Calculated properties

ordered Ta0.5Nb0.5N (#44), +3% uniaxial strain along [001], other dimensions held / AM05 (remark: doubtful) / density of electronic states g(E) within roughly 0.2 eV on either side of the Fermi level 0.072 states/eV per atom
MnPtNi6 (#123) / revPBE / density of electronic states g(E) within roughly 0.2 eV on either side of the Fermi level 1.387 states/eV per atom / spin polarization near the Fermi level -55.96 % / largest local magnetic moment (spin contribution) 3.285 μB
NiSbSe4 (#10) / PBE / density of electronic states g(E) within roughly 0.2 eV on either side of the Fermi level 0.480 states/eV per atom
Eu3FeO (#221), -3% biaxial strain in the (110) plane / PBEsol (remark: doubtful) / density of electronic states g(E) within roughly 0.2 eV on either side of the Fermi level 2.496 states/eV per atom / spin polarization near the Fermi level 15.54 %